ωB97M-V/SMD//B3LYP-D4 with no outer waters gives [Ba(NO₃)(H₂O)₈]+ (solvent: water) (distorted capped square antiprismatic, singlet, ligand bound by 1 O; ligand, in any protonation state: nitrate) a highest occupied orbital eigenvalue εH of -10.259 eV, a lowest unoccupied molecular orbital (LUMO) energy (state may be diffuse) of 0.288 eV, a gas-to-solution transfer energy (continuum solvent model) of -381.7 kJ/mol and a dipole moment about the center of mass of 19.30 D.
ωB97M-V/SMD//B3LYP-D4 with no outer waters gives [Ga(C₄H₅NO₄)(H₂O)₃]+ (solvent: water) (octahedral, singlet, ligand bound by 1 amine N and 2 carboxyl O; ligand, in any protonation state: iminodiacetate) a highest occupied orbital eigenvalue εH of -10.355 eV, a lowest unoccupied molecular orbital (LUMO) energy (state may be diffuse) of 0.359 eV, a gas-to-solution transfer energy (continuum solvent model) of -541.3 kJ/mol and a dipole moment about the center of mass of 25.24 D.
ωB97M-V/SMD//B3LYP-D4 with no outer waters predicts that [Zn(CH₂N₅)₂(H₂O)₄]⁰(aq) (octahedral, singlet, ligand bound by 2 ring N; ligand, in any protonation state: 5-aminotetrazolate) has a highest occupied orbital eigenvalue εH of -8.892 eV, a lowest unoccupied molecular orbital (LUMO) energy (state may be diffuse) of 0.539 eV, a gas-to-solution transfer energy (continuum solvent model) of -195.6 kJ/mol and a dipole moment μ of 12.01 D.
ωB97M-V/SMD//B3LYP-D4 with no outer waters gives [Cr(C₃H₄N₂)(H₂O)₅]3+ in water (octahedral, quartet, ligand bound by 1 ring N, protonated at ring N; ligand, in any protonation state: imidazole) a highest occupied orbital eigenvalue εH of -9.675 eV, a lowest unoccupied molecular orbital (LUMO) energy (state may be diffuse) of -0.396 eV, a gas-to-solution transfer energy (continuum solvent model) of -1801.1 kJ/mol and a dipole moment about the center of mass of 10.91 D.
ωB97M-V/SMD//B3LYP-D4 with no outer waters predicts that the aqueous species W(OH)₅(H₂O)⁻ (distorted octahedral, triplet) has a highest occupied orbital eigenvalue εH of -6.471 eV, a lowest unoccupied molecular orbital (LUMO) energy (state may be diffuse) of 0.752 eV, a gas-to-solution transfer energy (continuum solvent model) of -354.8 kJ/mol and a dipole moment about the center of mass of 8.77 D.
ωB97M-V/SMD//B3LYP-D4 with no outer waters predicts that [Cu(C₃H₆NO₂)(H₂O)₄]+ (solvent: water) (octahedral, doublet, ligand bound by 1 amine N and 1 carboxyl O; ligand, in any protonation state: L-alaninate) has a highest occupied orbital eigenvalue εH of -9.916 eV, a lowest unoccupied molecular orbital (LUMO) energy (state may be diffuse) of -0.419 eV, a gas-to-solution transfer energy (continuum solvent model) of -399.0 kJ/mol and a dipole moment about the center of mass of 18.53 D.
ωB97M-V/SMD//B3LYP-D4 with no outer waters predicts that aqueous [Y(OH)3(H2O)4] (capped octahedral, singlet) has a highest occupied orbital eigenvalue εH of -10.032 eV, a lowest unoccupied molecular orbital (LUMO) energy (state may be diffuse) of 0.526 eV, a gas-to-solution transfer energy (continuum solvent model) of -208.4 kJ/mol and a dipole moment μ of 3.87 D.
ωB97M-V/SMD//B3LYP-D4 with no outer waters predicts that [WO(H₂PO₄)₂(OH)₂(H₂O)]⁰(aq) (distorted octahedral, singlet, ligand bound by 2 phosphoryl O, protonated at phosphoryl O ×4; ligand, in any protonation state: phosphate) has a highest occupied orbital eigenvalue εH of -10.926 eV, a lowest unoccupied molecular orbital (LUMO) energy (state may be diffuse) of -0.451 eV, a gas-to-solution transfer energy (continuum solvent model) of -222.9 kJ/mol and a dipole moment μ of 14.76 D.
ωB97M-V/SMD//B3LYP-D4 with no outer waters predicts that [Sr(C₂H₄NO₂)(H₂O)₇]+ (solvent: water) (dodecahedral, singlet, ligand bound by 1 carboxyl O; ligand, in any protonation state: glycinate) has a highest occupied orbital eigenvalue εH of -9.729 eV, a lowest unoccupied molecular orbital (LUMO) energy (state may be diffuse) of 0.356 eV, a gas-to-solution transfer energy (continuum solvent model) of -346.6 kJ/mol and a dipole moment about the center of mass of 17.42 D.
ωB97M-V/SMD//B3LYP-D4 with no outer waters gives [Cu(C₂F₃O₂)(H₂O)₅]+ (solvent: water) (octahedral, doublet, ligand bound by 1 carboxyl O; ligand, in any protonation state: trifluoroacetate) a highest occupied orbital eigenvalue εH of -10.924 eV, a lowest unoccupied molecular orbital (LUMO) energy (state may be diffuse) of -0.921 eV, a gas-to-solution transfer energy (continuum solvent model) of -381.4 kJ/mol and a dipole moment about the center of mass of 22.35 D.
ωB97M-V/SMD//B3LYP-D4 with no outer waters predicts that the solute CH₄N₂S in liquid H2O (singlet; ligand, in any protonation state: thiourea) has a highest occupied orbital eigenvalue εH of -8.419 eV, a lowest unoccupied molecular orbital (LUMO) energy (state may be diffuse) of 1.038 eV, a gas-to-solution transfer energy (continuum solvent model) of -62.2 kJ/mol and a dipole moment μ of 8.15 D.
ωB97M-V/SMD//B3LYP-D4 with no outer waters gives [GeF₄(H₂O)₂]⁰(aq) (six-coordinate octahedral, total spin 0) a highest occupied orbital eigenvalue εH of -12.890 eV, a lowest unoccupied molecular orbital (LUMO) energy (state may be diffuse) of 0.447 eV, a gas-to-solution transfer energy (continuum solvent model) of -172.5 kJ/mol and a dipole moment μ of 14.25 D.
ωB97M-V/SMD//B3LYP-D4 with no outer waters gives [Cu(C₇H₅O₂)(H₂O)₅]+ (solvent: water) (octahedral, doublet, ligand bound by 1 carboxyl O; ligand, in any protonation state: benzoate) a highest occupied orbital eigenvalue εH of -9.546 eV, a lowest unoccupied molecular orbital (LUMO) energy (state may be diffuse) of -0.725 eV, a gas-to-solution transfer energy (continuum solvent model) of -313.3 kJ/mol and a dipole moment about the center of mass of 13.14 D.
ωB97M-V/SMD//B3LYP-D4 with no outer waters gives the aqueous species Fe(C₃H₂O₄)₂(H₂O)₂⁻ (octahedral, sextet, ligand bound by 4 carboxyl O; ligand, in any protonation state: malonate) a highest occupied orbital eigenvalue εH of -9.901 eV, a lowest unoccupied molecular orbital (LUMO) energy (state may be diffuse) of -1.080 eV, a gas-to-solution transfer energy (continuum solvent model) of -364.6 kJ/mol and a dipole moment about the center of mass of 14.38 D.
ωB97M-V/SMD//B3LYP-D4 with no outer waters predicts that aqueous [Fe(C4H5NO2)(OH)(H2O)4]²⁺ (octahedral, sextet, ligand bound by 1 carbonyl O, protonated at amide N; ligand, in any protonation state: succinimidate) has a highest occupied orbital eigenvalue εH of -10.787 eV, a lowest unoccupied molecular orbital (LUMO) energy (state may be diffuse) of -1.666 eV, a gas-to-solution transfer energy (continuum solvent model) of -889.7 kJ/mol and a dipole moment about the center of mass of 19.33 D.
ωB97M-V/SMD//B3LYP-D4 with no outer waters predicts that [Fe(C₂O₄)(H₂O)₄]+ (solvent: water) (octahedral, sextet, ligand bound by 2 carboxyl O; ligand, in any protonation state: oxalate) has a highest occupied orbital eigenvalue εH of -10.288 eV, a lowest unoccupied molecular orbital (LUMO) energy (state may be diffuse) of -1.857 eV, a gas-to-solution transfer energy (continuum solvent model) of -542.9 kJ/mol and a dipole moment about the center of mass of 29.30 D.